{"formula": "YbMg2SbBi", "sg": "P3m1", "xc": "hybrid DFT (HSE06)", "remark": "4f levels left out", "computed smallest direct gap [eV]": 1.480}
{"formula": "Nb3V3As2", "sg": "R32", "xc": "DFT-LDA", "formation energy [eV/atom]": -0.41}